DFT results

[r²SCAN] ordered AlSb0.125As0.875 [F-43m], F_{Sb} defect, alloy with an ordered atomic arrangement: Bader charge on F for defect charge state q = +2 = -0.98 e, Bader charge on F for defect charge state q = 0 = -1.02 e